First-principles data

Within HSE06+D3, a sheet of Hf3TiS2Se6 (C2/m) (2 layers) is found to have an electron affinity χ of 5.09 eV. A neutral Zn-on-La antisite (ZnLa) (17-fold site) in Zn$_8$Au$_3$La$_3$ (P$\bar{1}$, #2) (28-atom cell, from the pure elements) was studied in r2SCAN, where its defect formation energy equals 2.63 eV. Within LDA, a neutral Cu interstitial in BaCu2O3 (Cmmm) (36-atom cell) is found to have an electronic DOS in a window of about ±0.4 eV centered on the Fermi energy of 0.312 states/eV per atom. A sheet of GaAlSeS (P3m1) (1 layer) was studied in rVV10 (remark: doubtful), where its m$_e$* equals 0.50 m₀. A (0001)-oriented film of dihafnium selenide (Hf$_2$Se) (about 12 Å thick, with Sn for the outermost Hf) was studied in PBEsol (remark: doubtful), where its work function φ equals 3.35 eV. Pt$_3$TiTa$_4$ (Cmmm, #65) was studied in r2SCAN, where its calculated energy band gap equals 0.00 eV. Within r2SCAN, TiAlBr2Cl4 (P-1) is found to have an enthalpy of formation of -1.61 eV/atom. Within r2SCAN, a (110)-oriented film of Ir$_8$Mg (about 12 Å thick ({100} on the underlying cubic axes), with Co for the outermost Ir) is found to have an electronic DOS in a window of about ±0.2 eV centered on the Fermi energy of 0.809 states/eV per atom, a spin polarization near E$_F$ of -21.14 % and a highest spin magnetic moment among all atomic sites of 2.111 μ_B.